With ωB97X-D3(BJ), we obtain for gaseous SiMeI2⁻ (singlet, anion of: diiodo(methyl)silicon) a charge on the Si atom from Hirshfeld population analysis (HPA) of -0.08 e, a Hirshfeld charge on the CH₃ ligand of -0.23 e and a Hirshfeld charge on each I atom of -0.34 e.

Calculations on gaseous SiCl3(dmae)⁻ (doublet, anion of: trichloro(2-dimethylaminoethoxy)silane) with ωB97X-D3(BJ) yield a charge on the Si atom from Hirshfeld population analysis (HPA) of 0.23 e, a lowest Hirshfeld (stockholder) charge at any one chlorine centre of -0.34 e, a Hirshfeld charge of the most positive chlorine atom of -0.26 e, a Hirshfeld charge on the 2-dimethylaminoethoxo ligand of -0.29 e, a Si Hirshfeld spin population of 0.52 and a min. Hirshfeld spin on one Cl atom of 0.07.

Calculations on gaseous SiH3(OEt) (name: ethoxysilane) with ωB97X-D3(BJ) yield a charge on the Si atom from Hirshfeld population analysis (HPA) of 0.38 e, a min. Hirshfeld charge, single terminal H on central Si of -0.08 e, a max. Hirshfeld charge per terminal H on central Si of -0.07 e and an ethoxide ligand charge (Hirshfeld) of -0.15 e.

With ωB97X-D3(BJ), we obtain for gaseous SiMe3(O2CH)⁺ (doublet, cation of: (formato)trimethylsilane) a charge on the Si atom from Hirshfeld population analysis (HPA) of 0.53 e, a least positive methyl ligand charge (Hirshfeld) of 0.05 e, a most positive Hirshfeld partial charge among the CH3 ligands of 0.24 e, a Hirshfeld charge on the formato ligand of 0.12 e, a Si Hirshfeld spin population of 0.13 and a min. Hirshfeld spin pop., single CH3 ligand of 0.05.

With ωB97X-D3(BJ), we obtain for gaseous SiMe2(SH)⁺ (singlet, cation of: dimethyl(sulfanyl)silicon) a charge on the Si atom from Hirshfeld population analysis (HPA) of 0.60 e, a Hirshfeld partial charge on each Me ligand of 0.10 e and a SH group Hirshfeld charge of 0.19 e.

With ωB97X-D3(BJ), we obtain for gaseous SiMeEt⁻ (doublet, anion of: ethyl(methyl)silicon) a charge on the Si atom from Hirshfeld population analysis (HPA) of -0.37 e, a Hirshfeld charge on the CH₃ ligand of -0.30 e, a Hirshfeld charge of the ethyl ligand of -0.34 e, a Si Hirshfeld spin population of 0.80, a sum of Hirshfeld atomic spin populations over the methyl ligand of 0.09 and a spin population (Hirshfeld) of the ethyl fragment of 0.11.

Calculations on gaseous SiMe2(OiPr) (name: isopropoxodimethylsilicon) with ωB97X-D3(BJ) yield a charge on the Si atom from Hirshfeld population analysis (HPA) of 0.30 e, a least positive methyl ligand charge (Hirshfeld) of -0.09 e, a most positive Hirshfeld partial charge among the CH3 ligands of -0.07 e, an isopropoxide ligand charge (Hirshfeld) of -0.14 e, a Si Hirshfeld spin population of 0.71 and a min. Hirshfeld spin pop., single CH3 ligand of 0.08.

With ωB97X-D3(BJ), we obtain for gaseous SiH(NH2)⁻ (doublet, anion of: amidohydridosilicon) (remark: more diffuse functions might bind the anion more; the ion is at best metastable) a charge on the Si atom from Hirshfeld population analysis (HPA) of -0.55 e, a Hirshfeld (stockholder) charge of the terminal H directly attached to the central Si of -0.18 e, a Hirshfeld charge of the amido ligand of -0.28 e, a Si Hirshfeld spin population of 0.85, an integrated spin density on the monoatomic H ligand of the central Si (Hirshfeld partitioning) of 0.04 and a Hirshfeld ρ_spin(NH2) of 0.11.